Formula & Symmetry & Theory & Result \\
\hline
HgF2 (mercuric fluoride) & Pnma & G0W0+BSE & n at 589 nm including e–h interaction 1.948 \\
KGaSiS4 & I-4 & SevenNet-l3i5 (machine-learned potential) & average volume per atom 26.1 Å³ per atom \\